Computed values

Ni2Mn3O8 (C2/m)
functional: Boltzmann equation in r2SCAN+U+rVV10
remark: without scattering by spins
lattice thermal conductivity in its worst direction at 300 K by the Boltzmann equation in r2SCAN+U: 18.20 W/(m K)
ratio of the best direction's lattice thermal conductivity to the worst's at 300 K by the Boltzmann equation in r2SCAN+U: 2.00
mean lattice thermal conductivity in r2SCAN+U with dispersion forces at 300 K: 30.04 W/(m K)